| Compound | Symmetry | Functional | Remark | Energy of mixing from Ba3Cd2Sb4 and Ba3In2Sb4 in the C2/m structure [meV/atom] |
|---|---|---|---|---|
| Ba3CdInSb4 | Cm | DFT-PBE | doubtful: the cell and its end members may not have kept one structure | 6.078 |